First-principles data

Crystal; Symmetry; Functional; Remark; Result
cubic antiperovskite manganese antimony nitride; -; DFT (PBE); -; cell volume per atom 13 Å³ per atom
Sr₂Pb; Pnma, No. 62; r²SCAN+rVV10; -; formation energy per atom -0.7 eV per atom
Ba₂InBSe₅; Pmc2₁, No. 26; DFT (PBE); -; cell volume per atom 31 Å³ per atom
ErCdGa; P-62m; r2SCAN meta-GGA; 4f moments left out; total magnetic moment per atom 0.0 μB/atom